## LiAlCr4O6 in C222, orthorhombic
r2SCAN+U results
E_form: -2.26 eV atom⁻¹

## NbPdS3 in P-31m, trigonal
r2SCAN+rVV10 results
density: 5.46 g/cm^3
E_compound − E_competing phases: 156 meV/atom
atomization energy per atom: 4.87 eV atom⁻¹
total DOS at the Fermi energy: 0.62 per eV per atom

## Rb8Sr6Lu6SnTe7O42 in R-3, rhombohedral
r2SCAN, at 300 K with vibrations results
phonon-corrected volume V at 300 K from the r2SCAN meta-GGA: 13.95 Å³ per atom

## Co2Pd3ZnAl3 in I4mm, tetragonal
DFT (r2SCAN) results
remark: the magnetic order is undecided
net spin moment: 0.00 μ_B/atom